| Compound | Space group | Theory | Remark | Highest optical phonon frequency at Γ [cm^-1] |
|---|---|---|---|---|
| silver copper fluoride AgCuF6 | R-3, rhombohedral | DFT-r2SCAN | without LO-TO splitting | 514 |